DFT results

We ran DFT (r2SCAN) on a (110) slab of orthorhombic H₆PtSr₂ (Cmce, No. 64) (slab thickness = 10.3 Å) and found that its surface formation energy is 0.65 J/m^2. When a Pt_Pd center in tetragonal MnNb₂Pd (P4/mmm, No. 123) (substitution level 1/8) is calculated with r2SCAN+rVV10, the DOS within ~0.4 eV of EF is 0.701 states/eV per atom. When orthorhombic MoNbTa₄ (Amm2, No. 38) is calculated with PET-OMAD-S (machine-learned potential), the polycrystalline transverse sound velocity is 1.484 km s⁻¹ and the θD from elastic constants is 194.2 K. When orthorhombic CrISe (Pmmn, No. 59) is calculated with r2SCAN+rVV10 (remark: doubtful), the electron band mass is 0.79 m_e. When HgTlInPbBr4 (Cm) is calculated with SevenNet-l3i5 (machine-learned potential) (remark: doubtful: it relaxed to a cell whose proportions differ from the given one's by over 8%), the polycrystalline transverse sound velocity is 0.739 km s⁻¹ and the θD from elastic constants is 70.78 K. We ran hybrid DFT (HSE06) on CaRuCoSi2 (I-4m2) and found that its DOS within ~0.4 eV of EF is 0.362 states/eV per atom. We ran r2SCAN+rVV10 on rhombohedral NbS₈Ta₃ (R3m, No. 160) (remark: doubtful: it includes the strain energy of another functional's geometry) and found that its alloy formation enthalpy from the R3m parent compounds TaS₂ and NbS₂ is -4.938 meV per atom. When tetragonal HfRu₃Sc₂ (P4/mmm, No. 123) is calculated with HSE12, the DOS within ~0.2 eV of EF is 0.385 states/eV per atom. When monoclinic Cd₂Hg₃SeTe₄ (C2, No. 5) is calculated with DFT-PBEsol, the volume is 33.2 Å³ per atom. We ran DFT (r2SCAN) on a (110) slab of monoclinic Al₅Co₂Ir₂Ni (P2/m, No. 10) (slab thickness = 7.9 Å) and found that its DOS within ~0.2 eV of EF is 0.575 states/eV per atom. We ran hybrid DFT (HSE06) on a (11-20) slab of trigonal CaSi₂SrZn₂ (P-3m1, No. 164) (slab thickness = 8.4 Å) and found that its calculated minimum direct band gap is 0.944 eV. We ran hybrid DFT (HSE06) on orthorhombic BaMg (Pmma, No. 51) and found that its DOS within ~0.4 eV of EF is 0.860 states/eV per atom, its GH is 12.50 GPa, its Young's modulus (Voigt–Reuss–Hill average) is 29.72 GPa, its c11 is 26.21 GPa, its c12 is 10.77 GPa and its c44 is 17.26 GPa. We ran hybrid DFT (HSE06) on a (110) slab of monoclinic Ba₂Hf₃O₈ (C2/m, No. 12) (slab thickness = 5.7 Å) and found that its calculated minimum direct band gap is 4.767 eV. We ran DFT (r2SCAN) on a v_N⁰ center (site 1 of 3) in monoclinic AlN₆Sc₃Y₂ (C2, No. 5) (supercell size: 48 atoms) and found that its average displacement of first-nearest-neighbor atoms away from the defect site is 0.083 Å and its largest atomic shift in the host crystal is 0.156 Å. When a Fe_Cu center in triclinic CuNb₂O₆ (P-1, No. 2) (substitution level 1/4) is calculated with DFT (r2SCAN) (remark: not the ground state), the ΔE_sub is -1.63 eV. We ran DD-PBE0 on a neutral O vacancy (next to 3 Mg and 1 Zn) in MgZnO2 (P63mc) (32-atom cell) and found that its calculated width of the largest electronic gap close to EF is 3.313 eV and its calculated HOMO-LUMO gap is 3.313 eV. When Mg0.5Zn0.5O (alloy) is measured, the band gap is 4.5 eV (film).